Computed values

| crystal | space group | method | remark | calculated E_g sampled on the k-grid (possibly larger than the full-zone gap, set to 0 when less than 0.1 eV) [eV] |
|---|---|---|---|---|
| CsTlCrO3 | Cmcm, #63 | PBE+U | - | 0.97 |
| Tm9Co5Si8 | Immm | PBE | 4f levels left out | 0.00 |
| Hf9Mn6CoIn14 | Fm-3m, #225 | PBE | - | 0.00 |
| RbK2Mn3F9 | P6_3/mmc, #194 | PBE+U | - | 3.89 |
| Li2V3WO8 | C2/c, #15 | r2SCAN | - | 0.00 |
| NiS2O5 | C2/c, #15 | r2SCAN | - | 2.42 |
| FeB2O4F | P1, #1 | r2SCAN | - | 1.44 |
| Mn3FeSiO7 | P6_3, #173 | r2SCAN | - | 0.00 |
| Rb3CoF5 | P4/mbm, #127 | r2SCAN | - | 1.96 |
| LiFeNbO4 | P4_322, #95 | PBE+U | - | 2.33 |
| Cs4Mg3MnF12 | R-3m, #166 | PBE+U | - | 5.17 |
| MgTi2Co2 | P4/mbm, #127 | PBE | - | 0.00 |
| Rb3FeSi2O7 | C2/c, #15 | PBE+U | - | 2.92 |
| Rb2Mn5Sb4 | Cmcm, #63 | PBE | - | 0.18 |
| CuCr2O4 | Fd-3m | r2SCAN | - | 0.00 |
| Ag6CuVF12 | R-3 | PBE+U | - | 0.00 |
| CaGeV2O8 | C2/c, #15 | r2SCAN | - | 2.99 |
| SrHoFe2O5 | P4/nmm, #129 | r2SCAN | 4f levels left out | 0.00 |
| Ag2FeNiO4 | C2/c, #15 | r2SCAN | - | 0.00 |
| Ca2CuVF10 | P-1, #2 | r2SCAN | - | 0.90 |
| PrNiGe | Pnma, #62 | PBE | 4f levels left out | 0.00 |
| Cd3VRhO6 | P-1, #2 | r2SCAN | - | 0.00 |
| Cs2Bi2Cr2O7 | C2/m, #12 | PBE+U | - | 1.29 |
| Eu2Re15Ge2 | R-3m, #166 | PBE+U | - | 0.00 |